Calculated properties

| compound | symmetry | case | functional | remark | result |
|---|---|---|---|---|---|
| hydroxylated α-Al2O3(0001) surface with 15.3 bridging OH groups per nm² | - | band of the C-H stretch of CH bonded to two C (the lower in wavenumber of 2 such; 2 modes per cell) at the reacting site after the step O-H* + Hf(MeCp)2Me(OMe) → O-Hf(MeCp)2(OMe)* + CH4, cell covering 1.4 square nanometres | PBEsol | the product may have lower forms | mean length of the stretching bonds 1.094 Å |
| InGaZnO4 | P2/m | vacancy of O next to a vacancy of O, with its cations ordered, on the O site with 1 Ga + 3 In neighbours at a mean 2.15 Å and the O site with 1 Ga + 3 In neighbours at a mean 2.15 Å, net spin 1 μB at charge +3 and 0 μB at charge +2 | HISS + one-dimensional multiphonon theory with HSE06 coupling | one charge is never the lowest (negative U); an unsure charge correction; from an extrapolated curve; near or past the s-wave limit, so it only shows fast capture; such values missed their lab check badly, and real capture can be far faster | direct multiphonon capture cross-section at 300 K (electron capture at charge +3) 1e-14 cm² |
| C2H6–TiSi2(131) adsorption system (Strukturbericht C54 substrate, Si/Ti termination, Miller indices in the a < b < c setting) | - | - | rev-vdW-DF2 | this method missed its lab check on binding energies | harmonic free energy of adsorption at 10 Pa (200 °C) 0.47 eV; harmonic free energy of adsorption at 10 Pa (300 °C) 0.68 eV; harmonic free energy of adsorption at 10 Pa (400 °C) 0.89 eV |
| GeCl4 on an otherwise clean Rh(111) surface | - | coverage 1.01 per nm², reacted: split into Ge (on Rh) and 4 × Cl (on Rh), 4 Ge-Cl bonds opened | vdW-DF2 | the same calculation in r2SCAN+rVV10 missed its lab check | reactive adsorption energy from the gas (negative if exothermic) -3.61 eV |
| Mo | Im-3m | stretched along [111] with all other stress components relaxed to a constant 4 GPa hydrostatic pressure, stress and strain in excess of their hydrostatic values | r2SCAN | - | distance between the Mo-Mo neighbours that the load stretches most (at 12.5% tensile strain) 3.056 Å; distance between the Mo-Mo neighbours that the load stretches most (at 15% tensile strain) 3.124 Å; distance between the Mo-Mo neighbours that the load stretches most (at 17.5% tensile strain) 3.191 Å; distance between the Mo-Mo neighbours that the load stretches most (at 20% tensile strain) 3.259 Å; distance between the Mo-Mo neighbours that the load stretches most (at 22.5% tensile strain) 3.327 Å; distance between the Mo-Mo neighbours that the load stretches most (at 25% tensile strain) 3.395 Å |
| tetragonal polymorph of ZrO2 (P42/nmc) with cerium replacing 25% of the host cations | - | stress-free, Zr24Ce8O64 SQS supercell, one configuration | PBEsol | not checked against measurements | mean optical permittivity 6.20 |
| Al | Fm-3m | A step (close-packed, with a square microfacet) on the (111) surface, unreconstructed, one layer high | r2SCAN+rVV10 on rescaled PBEsol geometries | this method missed its lab check; not converged with the slab's thickness or the k-mesh | step formation energy per length (extrapolated to an isolated step from terraces 6.6 to 13.9 Å wide) 96.6 meV/Å |
| monoclinic HfO2 | - | interstitial hafnium (Hf_i), charge +3, spin 1/2, about C1 symmetry, nucleus: O with 4 Hf at 2.03 to 2.29 Å, 4.29 Å from the atom with the most spin | PBEsol on HSE06 geometries | - | isotropic ¹⁷O hyperfine coupling a -0.06 MHz; axial ¹⁷O hyperfine coupling b (A∥ = a + 2b) -3.38 MHz; quadrupole coupling eQVzz/h of ¹⁷O 1.22 MHz; net spin on the atom (in its Voronoi cell) 0.027 electrons |
| single gas-phase pair of neutral Al and Ba atoms | - | lowest electronic state found, classical scattering, repulsive part of the potential, vs. center-of-mass energy | scalar-relativistic MP2 | not checked against measurements; less sure, as one determinant describes the pair poorly | momentum-transfer cross section (at 3000 eV) 0.586 Å² |
| In5Bi3 | I4/mcm | r2SCAN-relaxed structure | r2SCAN + Boltzmann transport with a constant mean free path | this method missed its lab check; without dispersion, so weakly bound layers or chains may lie too far apart; a component's sign depends on the scattering that is assumed; may not be converged; the bands' parts of the mean Hall coefficient nearly cancel, so unequal scattering could change even its sign | ordinary weak-field Hall coefficient at 295 K (negative if electron-like) (field along a) -3.35 ×10⁻¹⁰ m³/C; ordinary weak-field Hall coefficient at 295 K (negative if electron-like) (field along c) -0.064 ×10⁻¹⁰ m³/C; ordinary weak-field Hall coefficient at 295 K (negative if electron-like) (averaged over directions) -2.26 ×10⁻¹⁰ m³/C |
| Ni3Si | Pm-3m | Si vacancy | PBEsol + dilute-defect thermodynamics | not checked against measurements; it's magnetic in only some functionals | effective formation energy at low temperature (stoichiometric crystal) 2.25 eV |
| aqueous-phase scission of the silicon–germanium bond in Si(GeH3)3-GeH3 (a molecular model for SiGe) by the F⁻ ion | - | explicit solvation by 3 further H2O, 1 mol dm⁻³ etchant, by an associative mechanism | ωB97M-V/C-PCM//B3LYP-D4 | this method missed its lab check; ωB97M-V's barriers for Ge and SiGe are far above those from measured etch rates | Gibbs energy barrier at 25 °C (largest rise from the reactants or any minimum reached first) 93.9 kJ/mol; log10 of the Eyring rate per bond in s⁻¹ (25 °C, 1 mol/L of etchant) -3.7 |
| gas-phase electron-impact dissociative ionization e + Ni(C2H4)(CO)2 → Ni(C2H4)(CO)⁺ + CO + 2e | - | - | PBE0-D3(BJ)//ωB97X-D3(BJ) | not checked against measurements; the double hybrid and the other functionals disagree | thermochemical threshold energy at 0 K 8.65 eV |
| CH3N(CH2)CH2CN(CH3)CH3* dissociation to CH3N(CH)CH2CN(CH3)CH3* + H* at the (0001) surface of cobalt | - | - | RPBE//rev-vdW-DF2 | - | activation barrier from the adsorbed reactant 0.36 eV |
| non-crystalline In–Ga–Zn oxide with [In]:[Ga]:[Zn] = 2:1:1 | - | Zn atom (bonded to 4 O; 2.69 Å from the defect) at interstitial H (charge -1; as a hydroxyl; nearest metals In at 2.5 Å, Zn at 2.5 Å, In at 2.6 Å, In at 2.6 Å and Zn at 2.7 Å) | HSE06 on r2SCAN geometries | such values missed their lab check; a learned potential made the glass; metals trap two of the electrons, and in HSE06 such forms are almost never as stable as charge +1 | quadrupole coupling C_Q of ⁶⁷Zn 34.4 MHz |
| gaseous CuCl | - | 10 Pa in 100 Pa of N2 | ωB97M(2)//PBE0-D3(BJ) | not checked against measurements | log10 of the equilibrium fraction of formula units that are monomers (100 °C) -20.4; log10 of the equilibrium fraction of formula units that are monomers (200 °C) -14.2; log10 of the equilibrium fraction of formula units that are monomers (300 °C) -10.3; log10 of the equilibrium fraction of formula units that are monomers (400 °C) -7.6 |
| hexagonal La2O3 | - | fluorine substituting for oxygen (F_O), charge 0, spin 1/2, on the O site with 6 La at a mean 2.73 Å, about C3v symmetry, nucleus: O with 4 La at 2.32 to 2.38 Å, 2.37 Å from the atom with the most spin, mean of 3 alike | r2SCAN on HSE06 geometries | this charge is never the stable one; the defect's images may have set the spin's place | quadrupole coupling eQVzz/h of ¹⁷O 0.93 MHz; net spin on the atom (in its Voronoi cell) 0.057 electrons |
| clean ruthenium (0001) surface | - | RuO4 adsorbed on a full inhibitor layer of ethanethiol (bound by EtSH → C2H5S* + ½ H2; 6.3 per nm²), cell footprint 1.57 nm² | optB88-vdW//r2SCAN+rVV10 | not checked against measurements; it binds more strongly between the inhibitors; the adsorbed precursor is ionized, so this holds only at about one per cell | molecular adsorption energy (negative if bound) -1.16 eV |
| 1,2,4-triazole adsorbed on β-Si3N4(0001) with 6.0 NH2 and 6.0 NH per nm² | - | coverage 0.67 per nm², intact | r2SCAN+rVV10 | not checked against measurements | adsorption energy (negative if bound) -0.70 eV |
| pair of B and Sc atoms, each substituting for Al, at the 180° domain wall on the (10-10) plane of wurtzite AlN | - | inversion boundary IDB* with zigzag structure, defect charge state 0, located at (0.333, 0.667, 0) and (-0.667, -0.333, 0) of the paraelectric parent cell, periodic wall area 93 Å² per defect, wall moved without bending | LDA on r2SCAN+rVV10 geometries | not checked against measurements | highest overall climb for the wall to pass the defect (easier direction) 3.157 eV; highest overall climb for the wall to pass the defect (harder direction) 3.157 eV; barrier for the same area of wall without the defect 2.976 eV |
| gas-phase reaction NbO(OH)⁻ → Nb(OH) + O⁻ | - | - | ωB97M-V//ωB97X-D3(BJ) | not checked against measurements; a ground state's spin is unsure | dissociation energy at 0 K 6.97 eV |
| electron-attachment-induced fragmentation of vapor-phase CClBr into CBr⁻ and neutral Cl | - | - | CCSD(T)//ωB97X-D3(BJ) | not checked against measurements | thermochemical threshold energy at 0 K 1.88 eV |
| diamond cubic Si | Fd-3m | pair made of an interstitial carbon atom and an interstitial fluorine atom (C_i–F_i), charge 0, spin 1/2, about Cs symmetry, nucleus: Si with 1 C at 1.85 Å and 3 Si at 2.34 to 2.46 Å, 1.85 Å from the atom with the most spin | PBEsol on HSE06 geometries | sensitive to the k-mesh | net spin on the atom (in its Voronoi cell) 0.019 electrons |
| Al(CH3CH(CH2)CH3)2F adsorbed on the Al/Rh-terminated RhAl(110) surface | - | - | rev-vdW-DF2 | - | Al-F bond length within the adsorbate 1.88 Å |